First-principles data

Crystal, Space group, Case, Functional, Remark, Result
Ni4PtFe4Mn, P4mm, -, DFT-HSE06, -, total magnetic moment per atom 1.91 μB/atom
Cu3MoSe4, P-43m, "neutral Se_Mo, relative to the pure elements, supercell of 32 atoms", r2SCAN+D3(BJ), -, formation enthalpy 2.17 eV
Fe11Si5, Pm-3m, "Ge_Si (site 2 of 3), 1 out of 10", PBEsol+DMFT, -, largest long-lived d-shell local moment in the paramagnetic state 2.354 μ_B; maximum instantaneous local moment of a d shell 2.613 μ_B
Ba2NF(10-10), R-3m, d_slab = 3.4 Å, DFT-r2SCAN, -, E_surf 0.62 J m-2
Ti3HfSi4, Pmc2_1, -, r2SCAN+SOC, -, electronic DOS in a window of about ±0.4 eV centered on the Fermi energy 0.351 states/eV per atom
Hf2TaS2Se4, P3m1, "neutral Se vacancy (site 4 of 4), 36-atom cell", r2SCAN+D3(BJ), -, mean radial shift ⟨Δr⟩ of the defect's first neighbours (negative if inward) 0.382 angstrom; maximum change in position of a host atom 0.448 angstrom
AuLaOS, Cmme, "N_O, 1 out of 8", DFT-r2SCAN, -, calculated largest eigenvalue gap in the neighborhood of the Fermi level 1.310 eV; calculated HOMO-LUMO energy gap ΔEHL 0.000 eV
Al6In2AsSb7, P3m1, "neutral v_Sb (site 5 of 7), relative to the pure elements, supercell of 48 atoms", r2SCAN+D3(BJ)-ATM, doubtful: it includes the strain energy of another functional's geometry, formation enthalpy 4.17 eV
GdPd2Si, Pnma, "(001) surface, 8.3 Å film", DFT-HSE06, -, work function φ 3.54 eV
Zr3YN4, Cmmm, "neutral v_Zr (site 1 of 2), 32-atom supercell", DFT-PBEsol, -, electronic DOS in a window of about ±0.4 eV centered on the Fermi energy 0.230 states/eV per atom
Sr2P, R-3m, "(11-20) surface, 11.1 Å film", DFT-PBEsol, -, work function φ 2.61 eV
PbCs2Cl2Br2(001), I4/mmm, d_slab = 8.9 Å, DFT-r2SCAN, -, electron affinity χ 2.32 eV
CuCo3S8, R-3, -, DFT (LDA), -, electronic DOS in a window of about ±0.4 eV centered on the Fermi energy 0.571 states/eV per atom
AlAg6Mg5, C2/m, "Sn_Mg (site 3 of 3), 1 out of 10", DFT-HSE06, doubtful: it includes the strain energy of another functional's geometry, ΔE_sub 0.49 eV
Rb2TiBr4I2, C2/m, "(010) surface, 7.5 Å film", PET-OMAD-S (machine-learned potential), -, E_surf 0.06 J m-2
orthorhombic perovskite lanthanum yttriate(001), -, d_slab = 8.8 Å, SevenNet-0+D3(BJ) (machine-learned potential), -, E_surf 1.31 J m-2